vacant N site near the interface of SiO2 on Si3N4, depth 6.2 Å from interface 2 into amorphous Si3N4, site bonded to 3 Si, E_F at VBM(a-Si3N4), relative to gas-phase N2 molecules by HSE06 (remark: one site in one model; not converged with the cell's size; not checked against measurements) → formation energy, charge state -4 17.66 eV
monoclinic ZrO2, Co(Zr) center, total spin moment of 5 μB in the +2 charge state and 4 μB in the +1 charge state by HSE06 (remark: the same atoms are lower as another defect; the spin is unsure; the host also self-traps holes; such barriers missed their lab check, and real ones can be far lower) → classical hole trapping barrier from configuration-coordinate potential energy curves, defect charge +1 before capture 0.10 eV
pyrrole adsorbed on bare Ir(111), non-dissociative adsorption, θ = 0.98 nm⁻² by r²SCAN+rVV10 → E_def,surf 0.56 eV, molecular deformation energy on adsorption 1.62 eV, interaction energy (E_int) of the distorted fragments, adsorbate and surface -4.27 eV, adsorption energy contribution from nonlocal vdW correlation -0.64 eV
Si(100)-(2×1) with one Cl on each dimer atom and adsorbed BCl3, non-dissociative adsorption, θ = 0.85 nm⁻² by r²SCAN+rVV10 → total Bader charge summed over the adsorbate atoms, net of nuclear charge 0.00 e, vacuum-level change caused by the adsorbate 0.04 eV
additional titanium atom in the amorphous Ru80P20 matrix, atom relaxed after insertion at the largest voids, unweighted mean over sites by r2SCAN (remark: not checked against measurements; a learned potential made the glass; other atoms move most in some hops) → E_sol at the TS of the minimum-barrier hop (vs. bulk Ti) 0.62 eV
(001) facet of SnF4, top Sn atom (originally bonded to 6 F) carrying 2 py (py = pyridine), 1.65 nm^2 surface supercell by r²SCAN+rVV10 (remark: a state may be metastable) → Bader atomic charge of Sn 2.71 e, overall QTAIM (Bader) charge of the ligands 0.49 e, displacement of the Sn atom toward the vacuum 0.41 Å, shortest Sn–surface bond length 2.00 Å, number of remaining Sn–surface bonds 4
adsorbate-free W(110) surface, ordered monolayer of the phosphonic acid C18H39O3P (R-PO(OH)2 → RPO3* + H2, R = octadecyl), 4.72 molecules/nm², 1 per cell by rev-vdW-DF2 (remark: this kind of calculation missed its lab check; such changes were mostly too negative) → work function change upon coating -1.73 eV
Cl substituting for Al at the coincidence interface of RuAl(110) with Ta-terminated WC-type TaN(0001), substituting on the most open Al site, one solute atom per 1.51 nm², matched at 6:10 surface cells, rotated by 24.7°, TaN strained by 1.6% and -0.5% by r2SCAN (remark: not checked against measurements; an idealized interface, with no sites tried inside the TaN) → segregation energy from substitutional solution in the RuAl bulk (negative when the solute is bound) -0.58 eV
the reaction Ti(CH3)Cl3(g) + 4 SiH2I2(g) → TiSi2(s) + 3/2 SiCl2(g) + 1/2 SiI2(g) + CH4(g) + 7 HI(g) by ωB97M(2) with measured sublimation enthalpies and rev-vdW-DF2's formation energy of the solid (remark: the same calculation in ωB97M-V missed its lab check) → reaction enthalpy ΔH at T = 298 K 5.58 eV
Ru(0001) (clean surface), benzotriazole adsorbed, 1.01 nm² supercell, gas pressure 10 Pa by transition-state theory on optB88-vdW//r²SCAN+rVV10 (remark: not checked against measurements) → log10(equilibrium coverage) of the molecularly adsorbed species at 250 °C, as a fraction of sites and with reactions neglected 0.0
polar orthorhombic (Pca2_1) Hf0.5Zr0.5O2, Y on 6.25% of cation sites, Gd on 6.25% of cation sites, compensating O vacancies on 3.12% of O sites, fully relaxed, single Hf14Zr14Y2Gd2O62 SQS by HSE06 (remark: not checked against measurements; 4f levels left out) → theoretical band gap E_g (counting any defect levels) 5.3 eV
amorphous In-Zn oxide (In:Zn = 1:1), O atom (neighbours Zn at 2.01 Å (which has 4 O), In at 2.12 Å (5 O), In at 2.24 Å (5 O)), defect-free, quenched sample 1, 1 eV broadening, energy scale calibrated to ZnO's measured peak by r²SCAN with half a core hole (remark: such values missed their lab check; a learned potential made the glass) → O K-edge absorption onset at a cross section of 0.25 Mb 530.83 eV, centroid energy of the O K-edge absorption spectrum between 528 and 548 eV 538.21 eV, position of the 1st of 2 absorption peaks at the O K edge 532.9 eV, energy position of oxygen K-edge XANES peak 2 of 2 538.1 eV
amorphous SiBCN with 8% H (modelled as Si28B24N54C8H10), reaction B-C + HF → B-F + H-C of one molecule with one B-C bond, at the bond with the lowest transition state found by r²SCAN on r²SCAN+rVV10 geometries (remark: barely checked against measurements; the glass is a bond-switching model; this glass's gap and easiest reactions may be those of defects; probably about 0.2 eV too low, to judge by coupled cluster on molecules; the molecule may have easier ways to react) → E_act with respect to the molecule's most favorable state next to the bond 0.88 eV
TaRhSi [Pnma], r2SCAN-relaxed structure, b < a < c by HSE06 → average Fermi velocity 3.80 ×10⁵ m/s
Hf(NEtMe)4 adsorbed on bare Mo(110), coverage 0.65 per nm², intact by r²SCAN+rVV10 (remark: this method missed its lab check) → adsorption energy, negative when adsorption is favourable -3.73 eV
vacancy-compensated Sr-doped Hf0.5Zr0.5O2 (monoclinic, P21/c) with 9.38% Sr on cation sites and 4.69% vacancies on O sites, fully relaxed, single Zr15Hf14Sr3O61 SQS by r2SCAN (remark: not checked against measurements) → average ion-clamped dielectric constant ε_∞ 4.54
a free-standing (010) film of 6 cation layers cut from monoclinic (P21/c) Hf0.5Zr0.5O2, Hf and Zr in alternate planes, bare by r²SCAN on r²SCAN+rVV10 geometries (remark: not checked against measurements) → specific surface energy (mean of both faces) 1.5 J m⁻², ΔE vs. bulk monoclinic (P21/c) 404.7 meV per cation, absolute vacuum-level difference between the two surfaces 0.02 eV
an antiparallel bilayer of PtSe2 sliding from AbC AcB to AbC BaC stacking, under a vertical pressure of 1 GPa, sites lettered from the bottom, anions in capitals by LDA (remark: not checked against measurements) → monolayer 2D elastic constant C11 75.3 N/m, monolayer 2D elastic constant C12 20.8 N/m
gas-phase ligand-exchange reaction BCl3 + SiH2Cl2 → BHCl2 + SiHCl3 by ωB97X-D3(BJ) → first reactant's reacting B–Cl bond length 1.74 Å, B–Cl Mayer bond order in the first reactant (reacting bond) 1.33, B Hirshfeld charge (first reactant) 0.16 e, separation between the Si and H atoms of the second reactant's reacting bond 1.47 Å, second-reactant Mayer bond order for the Si–H bond that undergoes reaction 0.94, Hirshfeld atomic charge q(Si) in the second reactant 0.35 e
DEA reaction of an isolated Al(CF3) molecule yielding Al⁻ and neutral CF3 by CCSD(T)//ωB97X-D3(BJ) (remark: not checked against measurements) → reaction threshold energy from thermochemistry at 0 K 2.66 eV
additional aluminum atom in the amorphous HfO2 matrix, charge state q = +3, lowest-energy site per supercell, averaged over supercells by r2SCAN (remark: a learned potential made the glass) → Bader charge of Al 2.59 e, N↑ − N↓ 0 μ_B
amorphous HfO2 with 6.7 OH/nm², reaction C3H9OSi* + H2O → C3H10OSi + OH* at a full inhibitor layer of chlorotrimethylsilane (bound by SiMe3Cl + H* → SiC3H9* + HCl; 2.5 per nm²), 1.19 nm² supercell, gas pressure 10 Pa by transition-state theory on optB88-vdW//r²SCAN+rVV10 (remark: r2SCAN+rVV10 missed its lab check on layers' densities and losses; one patch of a glass that a learned potential made) → log₁₀ of the net reaction rate per surface site (s⁻¹) at 150 °C, side reactions ignored -0.8, log₁₀ of the net reaction rate per surface site (s⁻¹) at 250 °C, side reactions ignored -0.5, log₁₀ of the net reaction rate per surface site (s⁻¹) at 350 °C, side reactions ignored -0.4, log₁₀ of the net reaction rate per surface site (s⁻¹) at 450 °C, side reactions ignored -0.2
bond-cleaving attack of HF, accompanied by H3PO4, on the Si–N bond of the Si3N4 cluster model Si(OH)3-NHSiH3 in water, 3 more waters included explicitly, 1 mol dm⁻³ etchant with its components already associated, proceeds associatively by ωB97M-V/SMD//B3LYP-D4 (remark: this method missed its lab check; ωB97M-V's Si-N barriers are far below those from measured etch rates) → activation free energy at 25 °C (largest rise from the reactants or any earlier minimum) 42.1 kJ/mol, log₁₀(k_TST/s⁻¹) per bond (25 °C, [preassociated etchant] = 1 M) 5.4
amorphous Al2O3 with 7.2 OH/nm², reaction [C4H10O3P]* + Mo(PhEt)2 → [C4H10O3P]Mo(PhEt)* + PhEt (Mo(PhEt)2 = bis(ethylbenzene)molybdenum) at a full inhibitor layer of butylphosphonic acid (bound by BuPO3H2 + OH* → PC4H10O3* + H2O; 5.4 per nm²), simulation cell cross-section 1.11 nm² by optB88-vdW//r²SCAN+rVV10 (remark: not checked against measurements; one patch of a glass that a learned potential made; the reference layer relaxed to a lower form; the separated products may be too high; the slab has a lower form) → energy of the separated products relative to the separated reactants 2.26 eV
monoclinic (P21/c) Hf0.5Zr0.5O2 with Ga on 6.25% of the cation sites, Sc on 6.25% of the cation sites and compensating vacancies on 3.12% of the O sites, stress-free, one quasi-random Hf14Zr14Ga2Sc2O62 cell by LDA (remark: not checked against measurements; a more distorted form of the stress-free polar phase is lower) → total energy difference with respect to the polar Pca2_1 polymorph -40.3 meV per formula unit
H/Ge(100)-(2×1) at one H per dimer atom, (dimethylamino)trimethylsilane adsorbed, simulation cell cross-section 1.28 nm² by r²SCAN+rVV10 → shortest adsorbate–surface N–H distance (N of the adsorbate, H of the surface) 2.22 Å
an N vacancy near the interface of Si3N4 on the polar faces of Al0.25Ga0.75N, 3.7 Å into the amorphous Si3N4 from interface 2, the N face, (000-1), of Al0.25Ga0.75N against Si3N4, at a site bonded to 3 Si by r2SCAN (remark: one site in one model; a metastable level in HSE06; the glass itself may hold the carrier; includes a wider rearrangement of the stack; the defect moves or rebonds away from this site; not converged with the cell's size; the same calculation in HSE06 missed its lab check) → trap energy E_T − E_V for the +3/+2 transition, with respect to the Al0.25Ga0.75N valence band 2.16 eV
gas-phase reaction GaF3(NMe3) → GaF3 + NMe3 by a collision-limit estimate on ωB97M-V//PBE0-D3(BJ) (remark: not checked against measurements) → upper limit of log10 k∞ (k∞ in s⁻¹) at 200 °C -1.6, upper limit of log10 k∞ (k∞ in s⁻¹) at 300 °C 1.9, upper limit of log10 k∞ (k∞ in s⁻¹) at 400 °C 4.3
an NbOI2-type monolayer of NbOBr2, at -2% biaxial strain, in a form with no polar shift, on the polar form's lattice by LDA (remark: not checked against measurements; it has no polar well) → total energy minus that of the polar form 0.0 meV per 8-atom cell
AlMe3 adsorbed on bare amorphous InGaZnO4, non-dissociative adsorption, θ = 0.86 nm⁻² by ωB97M-V//r²SCAN+rVV10 (remark: not checked against measurements; one small patch, and a learned potential made the glass; at best metastable, as a reacted form is lower in r2SCAN+rVV10) → E(adsorbate/surface) − E(surface) − ½E(Al2Me6) -1.95 eV
amorphous In-Ga-Zn-O (In:Ga:Zn = 1:3:2), Ga atom (bonded to 4 O; 3.68 Å from the defect) at interstitial H (charge -1; as H on metal; nearest metals Ga at 1.6 Å, Ga at 2.5 Å, Zn at 2.8 Å, Zn at 2.9 Å and Zn at 3.4 Å) by r2SCAN (remark: not checked against measurements; a learned potential made the glass; usually not the lowest form at this charge; includes a lasting rearrangement of the glass; without the cell's charged background, about 0.2 eV higher per unit of positive charge; with the core hole its sign may differ) → initial-state contribution to the Ga 1s binding energy shift from the average over Ga atoms in the defect-free film -0.43 eV, initial-state contribution to the Ga 1s binding energy shift, referenced to the same atom with no defect present -0.18 eV
the gas-phase dissociative electron attachment e⁻ + Ge(allyl)Me3 → Ge(allyl)Me2⁻ + CH3 by ωB97M-V//ωB97X-D3(BJ) (remark: not checked against measurements) → reaction threshold energy from thermochemistry at 0 K 1.98 eV